DFT results

At the DFT-r2SCAN level, Ag2C2O5 (P1) shows a vibrational free energy (50 K) of 94 meV/atom, a vibrational free energy (100 K) of 90 meV/atom, a vibrational free energy (200 K) of 74 meV/atom, a vibrational free energy (298 K) of 52 meV/atom, a vibrational free energy (600 K) of -48 meV/atom and a vibrational free energy (1000 K) of -230 meV/atom.
At the DFT-r2SCAN level, alpha-rubidium azide shows a vibrational free energy (50 K) of 87 meV/atom, a vibrational free energy (100 K) of 83 meV/atom, a vibrational free energy (200 K) of 64 meV/atom, a vibrational free energy (298 K) of 38 meV/atom, a vibrational free energy (600 K) of -78 meV/atom and a vibrational free energy (1000 K) of -283 meV/atom.